Computed values

With HSE06+D3, we obtain for rhombohedral AgCaTeCl (No. 166) a theoretical E$_g$ of 2.63 eV.